## COOH* on Rh(111) at an acac precoverage of 1.9 nm⁻², 1.57 nm² cell, acac: acetylacetonate
RPBE//rev-vdW-DF2 results
remark: the same calculation in rev-vdW-DF2 missed its lab check on clean surfaces
formation energy w.r.t. H₂O(g) + CH₄(g) + H₂(g): 1.89 eV